Calculated properties

| Formula | Symmetry | System | Functional | Remark | Result |
|---|---|---|---|---|---|
| α-cristobalite SiO2(101) with 4.9 single silanols per nm², after adding 2.5 HCl per nm² | - | one impact of a neutral 25 eV Ar atom, incident along the normal, aimed at a point 0.1 Å from the highest Si atom, on a line that passes 1.16 Å from H 0.5 Å above the top and 0.81 Å from O 0.1 Å below the top, slab at 0 K, at the moment of the greatest force on the projectile | r2SCAN+rVV10 on r2SCAN geometries | not checked against measurements; one trajectory, not a mean | potential energy (relative to the slab at rest and the projectile far away) 6.96 eV |
| anatase TiO2 with 1 Nd for Ti and 1 F for O in 16 formula units | - | lowest arrangement found, stress-free, space group P1, the ideal anatase cell's axes a ≤ b | PBEsol | not checked against measurements | lattice constant a 3.774 Å; lattice constant b 3.796 Å; lattice constant c 9.891 Å; volume per formula unit 35.43 Å³; largest deviation of a cell angle from 90° 0.3 degrees |
| thermal ALD of Mo2N by sequential MoF6 and then (CH3)3CNH2 exposures on Mo/N-terminated β-phase Mo2N(001) | - | doses: 10 Pa for 2 s then 100 Pa for 10 s, with 5 s purges | a mean-field microkinetic model on optB88-vdW//rev-vdW-DF2 (worse than guessing on published processes) | this model missed its lab check; the model lacks some of a nitride's states, so a lack of growth may be false; no growth of Mo2N, with solid MoF3 favoured; that may be false, as this functional puts deposition too far uphill | net Mo growth per cycle (100 °C) 0.00 atoms/nm²; net N growth per cycle (100 °C) 0.00 atoms/nm²; net Mo growth per cycle (200 °C) 0.00 atoms/nm²; net N growth per cycle (200 °C) 0.00 atoms/nm²; net Mo growth per cycle (300 °C) 0.00 atoms/nm²; net N growth per cycle (300 °C) 0.00 atoms/nm² |
| molybdenum phosphide (MoP) | P-6m2 | sodium at the molybdenum position (Na_Mo), chemical-potential range limited by precipitation of the pure elements or by vacancies forming spontaneously, without other compounds as competing phases | PBEsol on r2SCAN geometries | not checked against measurements | solution energy (Mo-rich, Na from bulk Na) 2.83 eV; solution energy (P-rich, Na from bulk Na) 1.31 eV |
| amorphous In-Zn-O with In:Zn = 1:2 | - | O atom (neighbours Zn at 2.02 Å (which has 4 O), Zn at 2.02 Å (4 O), Zn at 2.05 Å (4 O), In at 2.15 Å (5 O); 1.66 Å from the defect) at an O vacancy (charge +2; the missing O was bonded to 1 In and 3 Zn; nearest metals Zn at 1.8 Å, In at 2.5 Å, Zn at 2.5 Å, Zn at 2.6 Å and In at 3.3 Å) | r2SCAN ΔSCF | not checked against measurements; a learned potential made the glass; includes a lasting rearrangement of the glass; without the cell's charged background, about 0.2 eV higher per unit of positive charge | core-level O 1s binding-energy shift (relative to its element's mean in the defect-free film) 0.58 eV |
| iridium (Ir) | Fm-3m | (7 5 -1) free surface, vicinal to (110), no surface reconstruction | r2SCAN+rVV10 on rescaled PBEsol geometries | not checked against measurements | surface energy 3.58 J/m² |
| the aqueous cleavage of the Si-Si bond of SiH3-SiH3 (a cluster model of silicon) by water | - | no further explicit waters, etchant at 1 mol/L, direct path with no adduct | PBE0-D3(BJ)/SMD//B3LYP-D4 | this method missed its lab check; a structure keeps a stray imaginary mode | Gibbs energy of the reactant complex relative to the separated reactants (25 °C) 9.6 kJ/mol |
| iridium monosilicide (IrSi) | Pnma | vacancy-mediated bismuth diffusion, Si sublattice, paired with V_Si, lattice parameters b < a < c | PBEsol on r2SCAN geometries | the same calculation in r2SCAN missed its lab check; an upper bound | activation energy of diffusion at a fixed vacancy concentration 0.92 eV |
| zirconium disilicide (ZrSi2) | Cmcm | free-standing (110) slab, 1.91 nm thick,, 32 atomic planes thick, silicon outermost on each side, initially 0.37 Å from the silicon plane beneath | r²SCAN | this method missed its lab check on elements' work functions | work function 4.99 eV |
| amorphous Ga-Zn-O with Ga:Zn = 2:1 | - | O atom (bonded to 2 Ga and 2 Zn; 3.81 Å from the defect) at an O vacancy with one H 2.6 Å away (charge -1; as H on metal; the missing O was bonded to 3 Ga; the metals nearest to the vacant site are Ga at 1.4 Å, Ga at 1.6 Å, Ga at 2.2 Å, Ga at 3.4 Å and Zn at 3.4 Å) | LAK on r2SCAN geometries | such values missed their lab check; a learned potential made the glass; metals trap two of the electrons | quadrupole coupling C_Q of ¹⁷O 3.46 MHz |
| m-zirconia | - | strontium–niobium defect pair (Sr_Zr–Nb_Zr), charge 0, spin 1/2, about C1 symmetry, nucleus: Zr with 7 O at 2.04 to 2.32 Å, 3.91 Å from the atom with the most spin | r2SCAN on HSE06 geometries | this charge is never the stable one; the isotropic part lacks core polarization; in a test radical the isotropic part was over 25% off the all-electron value | axial ⁹¹Zr hyperfine coupling b (A∥ = a + 2b) -3.72 MHz |
| alpha-Al2O3 | R-3c | C on Al's site next to Si on Al's site, charge +1, spin 1/2, about C3 symmetry, nucleus: Al with 6 O at 1.80 to 2.14 Å, 3.12 Å from the atom with the most spin, mean of 3 alike | r2SCAN on HSE06 geometries | the isotropic part lacks core polarization | isotropic ²⁷Al hyperfine coupling a 16.8 MHz; axial ²⁷Al hyperfine coupling b (A∥ = a + 2b) 1.50 MHz |